1. In2AlBi3 (P3m1): RPBE (remark: doubtful) density of states within about 0.2 eV of the Fermi level 0.044 states/eV per atom
2. Al2Cu (P4/mmm): WC density of states within about 0.2 eV of the Fermi level 0.309 states/eV per atom